surface step AlH₃* + ScBr₃* → AlH₃Br* + ScBr₂* on the Al/Sc-terminated (111) face of Al₃Sc / RPBE//rev-vdW-DF2 (remark: this method puts whole depositions too far uphill) / reaction energy with each species adsorbed separately 0.98 eV